DFT results

The neutral H interstitial in Cs2MoF6 (space group No. 164) (27-atom simulation cell, with respect to the elemental phases) was studied in hybrid DFT (HSE06) (remark: doubtful: it includes the strain energy of another functional's geometry), where its formation energy E_f equals 1.15 eV. A neutral Te-site vacancy in CdSnSeTe (space group No. 160) (28-atom simulation cell, with respect to the elemental phases) was studied in MACE-MPA-0 (machine-learned potential) (remark: doubtful: it includes the strain energy of another functional's geometry), where its formation energy E_f equals 0.59 eV. A neutral Ge-site vacancy in Y2Zn6Ge3 (space group No. 157) (33-atom simulation cell, with respect to the elemental phases) was studied in DFT (PBEsol), where its formation energy E_f equals 1.46 eV. The neutral In self-interstitial in In8P6AsSb (space group No. 6) (32-atom simulation cell, with respect to the elemental phases) was studied in GAM (remark: doubtful: it includes the strain energy of another functional's geometry), where its formation energy E_f equals 3.77 eV. Within DFT (r2SCAN), a neutral N-site vacancy (site 3 of 5) in Ga6N5Sb (space group No. 6) (24-atom simulation cell, with respect to the elemental phases) is found to have a formation energy E_f of 0.64 eV. A neutral F vacancy (2-fold site) in K2NaCdF6 (space group I4/m) (30-atom cell, from the pure elements) was studied in DFT (LDA) (remark: doubtful: it includes the strain energy of another functional's geometry), where its formation energy E_f equals 1.00 eV. Within hybrid DFT (HSE06), a neutral S-site vacancy (next to 4 Zn) in CdZn4S2Te3 (space group No. 8) (30-atom simulation cell, with respect to the elemental phases) (remark: doubtful: it includes the strain energy of another functional's geometry) is found to have a formation energy E_f of 3.14 eV. A neutral Te vacancy (site 1 of 3) in Hf2TiSe3Te3 (space group P3m1) (36-atom cell, from the pure elements) was studied in r2SCAN+D3(BJ), where its formation energy E_f equals 3.30 eV. Within r2SCAN+SOC, a neutral H interstitial in Pt7Cu5 (space group Pmm2) (36-atom cell, Cu-rich) (remark: doubtful: it includes the strain energy of another functional's geometry) is found to have a formation energy E_f of 0.36 eV. A neutral Ti-site vacancy (14-fold site) in Ti6CoGa2 (space group No. 189) (27-atom simulation cell, with respect to the elemental phases) was studied in hybrid DFT (HSE06) (remark: doubtful: it includes the strain energy of another functional's geometry), where its formation energy E_f equals 3.04 eV. Neutral Se on the Po site in Ba3Se2Po (space group No. 164) (24-atom simulation cell, with respect to the elemental phases) was studied in optB88-vdW (remark: doubtful: it includes the strain energy of another functional's geometry), where its formation energy E_f equals -1.02 eV. Within DFT (r2SCAN), the neutral O interstitial in Sr2Pd3InGe4 (space group No. 115) (30-atom simulation cell, with respect to the elemental phases) is found to have a formation energy E_f of -2.14 eV. Within DFT (r2SCAN), neutral Pd on the Cu site in Ca2Pd2Cu (space group No. 71) (30-atom simulation cell, with respect to the elemental phases) is found to have a formation energy E_f of -0.55 eV. A neutral Pd vacancy in Ti6PdAu (space group Pm-3) (32-atom cell, from the pure elements) was studied in PET-MAD-S 1.6 (machine-learned potential), where its formation energy E_f equals 3.98 eV. Within DFT (r2SCAN), the neutral O interstitial in SrZr2Pt2 (space group No. 139) (25-atom simulation cell, with respect to the elemental phases) is found to have a formation energy E_f of -3.48 eV. A neutral Ag-site vacancy in PdAgTl2Cl6 (space group No. 225) (40-atom simulation cell, with respect to the elemental phases) was studied in DFT (LDA) (remark: doubtful: it includes the strain energy of another functional's geometry), where its formation energy E_f equals 0.40 eV.